Computed values

## monoclinic SrTiGeO5 (Cc)
at 0 K, r2SCAN results
largest clamped electro-optic coefficient: 64.48 pm/V
clamped Pockels figure of merit n³r maximised over direction: 652.7 pm/V
maximum clamped n³r/ε (ε along the applied field): 14.13 pm/V

## LiCdGaF6 (P312)
r2SCAN meta-GGA results
total (electronic + ionic) dielectric constant: 7

## LuMnCoB2 (I-4m2)
r2SCAN meta-GGA results
remark: the magnetic order is undecided
maximum local magnetic moment: 2.42 μ_B
Js: 0.00 T
absolute spin polarisation at the Fermi level: 0.0 %
energy advantage of parallel spin alignment over the best alternative arrangement: -3 meV per magnetic atom

## double perovskite strontium gallium tantalate (Fm-3m)
r2SCAN meta-GGA results
calculated minimum direct energy gap: 4.51 eV

## hexagonal CeB2 (P6/mmm)
DFT (PBEsol) results
ρ(300 K): 30 uOhm cm

## rhombohedral YAlTe3 (R3m), temperature: 300
Boltzmann equation in PET-MAD, on a structure that the potential relaxed and DFT didn't results
average lattice thermal conductivity at room temperature from the Boltzmann transport equation with a machine-learned potential: 6.50 W/m-K
maximum directional lattice thermal conductivity κ_lat at room temperature (BTE with MLIP force constants): 9.14 W/m-K
smallest eigenvalue of κ_lat (ML potential, phonon BTE, T = 300 K): 1.20 W/m-K
ratio of maximum to minimum directional lattice thermal conductivity at room temperature from the Boltzmann transport equation with a machine learning interatomic potential: 7.62
Tr(κL)/3 of the isotope-pure crystal at room temperature from the phonon Boltzmann equation with an ML interatomic potential: 6.75 W/m-K
mean frequency-normalised phonon linewidth at room temperature from MLIP-based Boltzmann transport: 0.9 %

## monoclinic Na2Sn2S3 (C2/m)
HSE06+D3 results
calculated energy band gap: 1.5 eV

## rhombohedral Lu2CI2 (R-3m)
r2SCAN+rVV10, averaged at 300 K results
average hole effective mass: 0.59 m_0

## AgNbBr3Cl3 (C2)
r2SCAN+rVV10 results
magnetic moment per atom: 0.0 μB per atom

## monoclinic Ca2Nb2O7 (calcium pyroniobate) (Cc)
HSE06 hybrid DFT results
magnetic moment per atom: 0.0 μB per atom

## hexagonal Na2S (sodium sulfide) (P6_3mc)
HSE06 hybrid DFT results
calculated energy band gap: 3.2 eV

## rhombohedral LiAlSnF6 (R3m)
r2SCAN meta-GGA results
density ρ: 3.85 g cm⁻³
energy relative to competing phases: 58 meV atom⁻¹
cohesive energy (E_coh): 4.70 eV per atom

## rhombohedral Na2PdCl6 (sodium hexachloropalladate(IV)) (R-3)
r2SCAN meta-GGA results
electronic dielectric permittivity εel (r2SCAN meta-GGA): 4.18

## tetragonal Ba2TaS4 (I4/mmm)
r2SCAN+rVV10 results
width of the transparency window above the lowest plasmon: 0.85 eV
bandwidth of hyperbolic dispersion: 0.31 eV
C* (CIE L*C*h): 11
lightness index L*: 59
redness (a*): -4
b* (yellowness/blueness): -10

## orthorhombic AgCuZrSe3 (Pmma)
r2SCAN meta-GGA results
density ρ: 6.15 g cm⁻³
energy relative to competing phases: 34 meV atom⁻¹
cohesive energy (E_coh): 4.18 eV per atom

## rhombohedral GaSe (gallium selenide) (R3m)
a calculation of effective masses (r2SCAN on HSE06's structure, without spin-orbit coupling) results
minimum eigenvalue of the hole effective-mass tensor: 0.35 m_0
largest principal effective mass of holes: 3.17 m_0
separation ΔE between the top valence band and the next lower band at the hole band edge: 0.99 eV
minimum energy separation to the next conduction band for states near the CBM: 1.10 eV
closest approach in energy of the top valence band to the next lower band around the VBM: 0.83 eV
larger of the average electron and hole effective masses in r2SCAN: 0.86 m_0
observed: GaSe (phase not stated): hole mass = 0.5 m_e (density-of-states, approximate value, p-type, Hall constant)

## monoclinic Li4TiGeO6 (Cm)
DD-r2SCANH with spin-orbit coupling results
calculated energy band gap: 7.9 eV

## cubic RaMg (Pm-3m)
DFT (PBEsol) results
magnetic moment per atom: 0.0 μB per atom

## orthorhombic YCu3Ga2 (Cmmm)
r2SCAN meta-GGA results
r2SCAN square-wire resistivity ρ (w = 8 nm, T = 300 K): 21.0 uOhm cm

## rhombohedral CdZrO3 (cadmium zirconate) (R3c)
r2SCAN+rVV10 results
cell volume per atom: 13 Å³/atom

## orthorhombic MgGa2Ge2O8 (Cmce)
HSE06 hybrid DFT results
magnetic moment per atom: 0.0 μB per atom

## Ru2ZrGa (Fm-3m)
DFT (PBEsol) results
E_f: -0.5 eV per atom

## orthorhombic TiPtAu2 (Pmmn)
r2SCAN meta-GGA results
cell volume per atom: 16 Å³/atom

## monoclinic Sr2HfZrO6 (P2_1/m)
r2SCAN meta-GGA results
high-frequency relative permittivity: 4.16
min. optical phonon freq. (Γ point): 92 1/cm
ω_max(Γ) with LO–TO splitting: 800 1/cm
average polar-mode frequency ⟨ω⟩: 168 1/cm